Simulation summary

crystal	space group	functional	ΔE to next VB (same spin) [eV]
CaUAs2	R-3m, #166	r²SCAN+rVV10	0.00
MgCo2(PO4)2	P21/c, #14	r²SCAN+U	0.00